{"compound": "NiAg6F8", "space_group": "R-3, no. 148", "method": "HSE06 hybrid DFT", "computed smallest valence-to-conduction band separation at the same k-point [eV]": 2.15}